Simulation summary

[HSE06] aluminium nitride, Zn(Al), charge -1: Zn self-force constant along the softest principal axis = 11.6 eV/Å², on-site force constant of Zn along the intermediate principal axis = 12.4 eV/Å², largest eigenvalue of the on-site force-constant matrix of Zn = 12.4 eV/Å²
[HSE06-D3(BJ)//r2SCAN+rVV10] amorphous Si3N4 with 4.3×10¹⁴ cm⁻² NH2 and 4.3×10¹⁴ cm⁻² NH, reaction [C2H3O2]* + Mo(cht)(CO)3 → [C2H3O2]Mo(cht)(CO)2* + CO (Mo(cht)(CO)3 = tricarbonyl(cycloheptatriene)molybdenum) at a full inhibitor layer of acetic acid (bound by AcOH + NH2* → C2H3O2* + NH3; 4.3 per nm²), less one molecule per cell,, 1.16 nm² cell (remark: not checked against measurements; its edge-sharing tetrahedra may be unusually reactive; one patch of a glass that a learned potential made; the slab has a lower form): final-state energy with products adsorbed, relative to reactants at infinite separation = 0.17 eV
[r2SCAN+rVV10] TiN(001)/P4mm-PbTiO3(001)/TiN(001) capacitor under short-circuit boundary conditions, 16 cation planes thick, ending in TiO2 below and PbO above, rock-salt TiN strained to fit the film, abrupt single-domain model (remark: not checked against measurements; the electrode is strained by up to 8.1%; sensitive to the k-mesh; carriers spilled into the film in r2SCAN+rVV10, so barriers and fields reflect a pinned band edge, not the interface; such voltages were far off in lab checks, mostly with the wrong sign): top-minus-bottom electron barrier asymmetry at D = 0, expressed as a voltage = 0.02 V
[transition-state theory on r2SCAN+rVV10] clean TiN (100) facet, MoCl5 adsorbed on a full inhibitor layer of butyltrihydroxysilane (bound by Si(nBu)(OH)3 → SiC4H11O3* + ½ H2; 5.6 per nm²), 1.78 nm² cell, gas at 10 Pa (remark: not checked against measurements; the adsorbed precursor is ionized, so this holds only at about one per cell; with estimated vibrations): log10 of the equilibrium fractional coverage by the intact molecule at 400 °C, ignoring reactions = -6.7